1. bare tungsten(110) versus amorphous SiO₂, OH coverage 4.1 nm⁻², initial uptake of isopropoxodimethylaluminium after the inhibitor (dimethylamino)trimethylsilane (100 Pa; a layer with a one-molecule gap in each cell wherever it stays), under 10 Pa of precursor: transition-state theory on rev-vdW-DF2//r2SCAN+rVV10 (no better than guessing on published processes) (remark: this method missed its lab check on sticking probabilities; first steps on ideal surfaces, not a film's selectivity; one patch of a glass that a learned potential made; the reference surface relaxed to a lower form; the slab has a lower form; this approach missed its lab check on selectivity; uptake on SiO2 is rough; uptake on W(110) may be too high) log10 of the uptake rate on W(110) over that on SiO2 (150 °C) 1.4, log10 of the uptake rate on W(110) over that on SiO2 (250 °C) 2.5